When interstitial H near the interface of amorphous SiO2 on β-Ga2O3(010) (0.6 Å into the amorphous SiO2 from interface 2, bonded to 1 O at charge +1, bonded to 1 Ga at charge -1) is calculated with HSE06 (remark: one site in one model; a metastable level; this method missed its lab check), the vertical level above valence band of β-Ga2O3 (charge 0 to -1) is 3.34 eV, the relaxation energy after the vertical transition from charge 0 to -1 is 1.59 eV and the mass-weighted structural difference between the equilibrium geometries in charge states 0 and -1 is 6.2 amu^½ Å.